| compound | space group | case | functional | conductivity mass with 10¹⁹ electrons per cm³ at 300 K [mₑ] | complexity factor with 10¹⁹ electrons per cm³ at 300 K | peak power factor with electrons at 300 K for 10 fs along the best axis [μW/(cm K²)] | conductivity mass with 10¹⁹ holes per cm³ at 300 K [mₑ] | complexity factor with 10¹⁹ holes per cm³ at 300 K | peak power factor with holes at 300 K for 10 fs along the best axis [μW/(cm K²)] |
|---|---|---|---|---|---|---|---|---|---|
| Te3S | P3121, #152 | temperature: 300, doping: 19 | r²SCAN | 1.08 | 1.1 | 6.9 | 0.54 | 10.9 | 52.3 |